Calculated properties

| Formula | Case | Theory | Remark | Vacancy-mediated migration barrier into an adjacent Ta vacancy [eV] |
|---|---|---|---|---|
| La on Ta's site in amorphous TaN | mean over sites | RPBE on r2SCAN geometries | not checked against measurements; a learned potential made the glass; other atoms move most in some hops; some hops don't start from their lowest state; sites were chosen for an easy hop of the host's atom | 0.12 |